formula & space group & method & calculated minimum direct band gap (G0W0+SOC) [eV] & calculated energy of the minimum direct gap above E_g in G₀W₀ with SO coupling [eV] \\
\hline
Zn2CaP2 & P-3m1 & G₀W₀@r²SCAN (with r²SCAN's spin-orbit coupling added) & 2.06 & 0.31 \\
cubic BAs & - & G₀W₀@r²SCAN (with r²SCAN's spin-orbit coupling added) & 4.10 & 2.11 \\
GaO & Imm2 & G₀W₀@r²SCAN (with r²SCAN's spin-orbit coupling added) & 3.65 & 0.02 \\
Nb2Sr2O7 & C2/m & G₀W₀@r²SCAN (with r²SCAN's spin-orbit coupling added) & 6.73 & 0.19 \\
ZrLu2O5 & C2/c & G₀W₀@r²SCAN (with r²SCAN's spin-orbit coupling added) & 6.53 & 0.09 \\
SnNiZr half-Heusler & - & G₀W₀@r²SCAN (with r²SCAN's spin-orbit coupling added) & 1.51 & 0.48 \\
scheelite-type CaSeO4 & - & G₀W₀@r²SCAN (with r²SCAN's spin-orbit coupling added) & 7.08 & 0.04 \\
tetragonal Nb2Bi2PbO9 & - & G₀W₀@r²SCAN (with r²SCAN's spin-orbit coupling added) & 3.70 & 1.20 \\
clinopyroxene ScNaGe2O6 & - & G₀W₀@r²SCAN (with r²SCAN's spin-orbit coupling added) & 6.72 & 0.04 \\
ZrY2O5 & Pnma & G₀W₀@r²SCAN (with r²SCAN's spin-orbit coupling added) & 5.21 & 0.00 \\
GaLa2N3 & C2/c & G₀W₀@r²SCAN (with r²SCAN's spin-orbit coupling added) & 2.80 & 0.19 \\
Mg2HgF6 & P-31m & G₀W₀@r²SCAN (with r²SCAN's spin-orbit coupling added) & 7.68 & 0.73 \\
IrKSe2 & R-3m & G₀W₀@r²SCAN (with r²SCAN's spin-orbit coupling added) & 1.87 & 0.14 \\
LiNa3TeO5 & P-1 & G₀W₀@r²SCAN (with r²SCAN's spin-orbit coupling added) & 5.69 & 0.11 \\
wurtzite-derived Mg2PN3 & - & G₀W₀@r²SCAN & 6.60 & 0.77 \\
BeZn3Te4 & I-42m & G₀W₀@r²SCAN (with r²SCAN's spin-orbit coupling added) & 2.83 & 0.00 \\
Sc2GeTe4 & C2/m & G₀W₀@r²SCAN (with r²SCAN's spin-orbit coupling added) & 1.54 & 0.06 \\
ordered ZnSe0.2S0.8 & I-4m2 & G₀W₀@r²SCAN (with r²SCAN's spin-orbit coupling added) & 3.36 & 0.00 \\
Mg2HgS3 & Cmc21 & G₀W₀@r²SCAN (with r²SCAN's spin-orbit coupling added) & 3.56 & 0.00 \\
PtGeTe & P213 & G₀W₀@r²SCAN (with r²SCAN's spin-orbit coupling added) & 0.91 & 0.26 \\
monoclinic Mo2ZrO8 & C2/c & G₀W₀@r²SCAN (with r²SCAN's spin-orbit coupling added) & 4.89 & 0.10 \\
SrScO4B & Pnma & G₀W₀@r²SCAN (with r²SCAN's spin-orbit coupling added) & 7.18 & 0.00 \\
ZnMgTeSe & R3m & G₀W₀@r²SCAN (with r²SCAN's spin-orbit coupling added) & 2.77 & 0.00 \\
SnZn2SiP4 & I-4 & G₀W₀@r²SCAN (with r²SCAN's spin-orbit coupling added) & 2.25 & 0.21 \\